[BEEF-vdW] Li5CuO4 in C2/m, Ag substituting for Cu, 1 in 7 (remark: doubtful: it includes the strain energy of another functional's geometry): substitution energy = 1.1 eV
[rVV10] Ru2Al3 in I4/mmm, Ag substituting for Ru, 1 in 10 (remark: doubtful: it includes the strain energy of another functional's geometry): substitution energy = 1.6 eV
[optB88-vdW] In7GaP6As2 in P3m1, Pb_{In} (site 7 of 7), on 1 of 21 sublattice sites (remark: doubtful: it includes the strain energy of another functional's geometry): substitution energy = 1.1 eV
[DFT (r2SCAN)] Li2AlBS4 in I-4, Ge substituting for B, 1 in 8: substitution energy = 1.6 eV
[DFT (PBEsol)] LaCrO3 in R-3c, Ba substituting for La, 1 in 8: substitution energy = 2.0 eV
[DFT (PBEsol)] chalcopyrite AgAlTe2, Mo_{Ag}, on 1 of 8 sublattice sites: substitution energy = 3.6 eV
[r2SCAN+D3(BJ)-ATM] In2AsSb in P4/nmm, N substituting for As, 1 in 8: substitution energy = 1.9 eV
[BEEF-vdW] C54 TiSi2, Mg_{Si}, on 1 of 24 sublattice sites (remark: doubtful: it includes the strain energy of another functional's geometry): substitution energy = 1.6 eV